Calculated properties

Task: estimate the PBEsol result for rhombohedral InGa4Al3As8 (R3m).
Answer: hole effective mass (harmonic mean over directions) 0.145 mₑ, Hill-averaged shear modulus GH 38.77 GPa, E_Hill 97.74 GPa, stiffness matrix element C11 126.4 GPa and stiffness matrix element C12 41.91 GPa

Task: estimate the HSE06 result for Ga4Te3SSe2 (Cm) (remark: doubtful: the cell and its end members may not have kept one structure).
Answer: Ga2S2Se–Ga2Te2Se mixing energy (I41md endmembers as reference) 7.550 meV/atom